- Sc<sub>2</sub>IrZn (#225): DFT-HSE06 (remark: doubtful: it includes the strain energy of another functional's geometry) formation energy from the elements -0.8 eV/atom
- RuPdO2 (R-3m): DFT-r2SCAN formation energy from the elements -0.7 eV/atom
- Pb2AlTaO6 (R-3): MACE-MPA-0 (machine-learned potential) formation energy from the elements -2.4 eV/atom
- CaBe<sub>5</sub>As<sub>4</sub> (#164): DFT-r2SCAN formation energy from the elements -0.4 eV/atom
- wadsleyite (magnesium orthosilicate): DFT-HSE06 formation energy from the elements -2.9 eV/atom; vs measured: formation enthalpy -3.1676 eV/atom (wadsleyite, 298 K)
- dipotassium tungstate (#121): DFT-PBEsol formation energy from the elements -2.2 eV/atom; vs measured: K2WO4 (monoclinic, C2/m): formation enthalpy -1581.6 kJ/mol (298 K)
- Ga<sub>3</sub>BAsBi<sub>3</sub> (#8): DFT-HSE06 formation energy from the elements 0.1 eV/atom
- Mg2Zn4Se4STe (P1): DFT-HSE06 formation energy from the elements -1.0 eV/atom
- Ba<sub>4</sub>P<sub>2</sub>FBr (#10): r²SCAN+D4 formation energy from the elements -2.0 eV/atom
- ScNi6P4 (P-6m2): DFT-PBEsol formation energy from the elements -0.8 eV/atom
- V<sub>2</sub>Fe (#164): DFT-HSE06 formation energy from the elements 0.2 eV/atom
- Zn<sub>2</sub>AlNO<sub>2</sub> (#36): r²SCAN+rVV10 (remark: doubtful: it includes the strain energy of another functional's geometry) formation energy from the elements -1.8 eV/atom
- RbSrMg<sub>4</sub> (#216): mBEEF formation energy from the elements 0.1 eV/atom
- La2ZnO2 (I4/mmm): DFT-HSE06 formation energy from the elements -2.4 eV/atom
- Y<sub>2</sub>NiZn (#38): DFT-HSE06 formation energy from the elements -0.4 eV/atom
- InAl<sub>3</sub>As<sub>2</sub>SbP (#6): DFT-PBEsol formation energy from the elements -0.3 eV/atom
- Ag<sub>2</sub>Na<sub>3</sub>H<sub>5</sub> (#12): BEEF-vdW formation energy from the elements 0.2 eV/atom
- ZrRuAu2 (P4/mmm): r²SCAN+SOC formation energy from the elements -0.5 eV/atom
- TiPtGe (P-6m2): SevenNet-0 (machine-learned potential) formation energy from the elements -0.8 eV/atom
- TaW3N4 (Cmm2): r²SCAN+D3(BJ) (remark: doubtful: it includes the strain energy of another functional's geometry) formation energy from the elements -0.5 eV/atom
- Al<sub>7</sub>As<sub>4</sub>Sb<sub>3</sub> (#160): GAM formation energy from the elements 0.3 eV/atom
- Au<sub>5</sub>Se (#189): DFT-PBEsol formation energy from the elements 0.1 eV/atom
- Mo<sub>2</sub>IrNi (#139): PET-OMat-S (machine-learned potential) formation energy from the elements -0.1 eV/atom
- Hg<sub>4</sub>SeS<sub>2</sub>Te (#6): r²SCAN+D3(BJ)-ATM formation energy from the elements -0.2 eV/atom